Simulation summary

According to r2SCAN+SOC, tetragonal In3NaSb2Te2 (P-4m2) (remark: doubtful: the gap is so narrow that the bands may be inverted) has an electron effective mass m* of 0.06 m0.
At the DFT-r2SCAN level, rhombohedral CaPbS2 (R-3m) shows an electron effective mass m* of 0.30 m0.
At the DFT-r2SCAN level, rhombohedral RbIBr2 (R-3m) shows an electron effective mass m* of 0.89 m0.
At the DFT-PBEsol level, rhombohedral Al4Ga3P6As (R3m) shows an electron effective mass m* of 0.34 m0.
At the DFT-r2SCAN level, trigonal Ag2CaTe2 (P-3m1) shows an electron effective mass m* of 0.15 m0.
At the DFT-PBEsol level, CsInO2 (R-3m) shows an electron effective mass m* of 0.28 m0.
According to DFT-HSE06, tetragonal ZnSr2O2ClBr (I4mm) has an electron effective mass m* of 0.35 m0.
According to r2SCAN+D3(BJ), trigonal ordered Ba0.5Sr0.5CaOSe (P3m1) has an electron effective mass m* of 0.36 m0.
According to TASK, CsRb2MgCl5 (Immm) has an electron effective mass m* of 0.49 m0.
At the DFT-PBEsol level, trigonal Zn2BeMgO4 (P3m1) shows an electron effective mass m* of 0.30 m0.
According to DFT-HSE06, Cd2Zn5S5Te2 (R3m) has an electron effective mass m* of 0.18 m0.
At the HISS+SOC level, tetragonal LaCaS2F (P4/nmm) shows an electron effective mass m* of 0.43 m0.
According to DFT-PBEsol, orthorhombic Ga3Pt2PdZr3Li3 (Imm2) (remark: doubtful) has an electron effective mass m* of 1.67 m0.
At the DFT-r2SCAN level, tetragonal KHI2 (I4/mcm) shows an electron effective mass m* of 0.77 m0.
At the DFT (LDA) level, SrSnNb2O8 (C2/m) (remark: doubtful) shows an electron effective mass m* of 1.06 m0.
According to DFT-PBEsol, PbCd2S2Se (Cmc21) has an electron effective mass m* of 0.65 m0.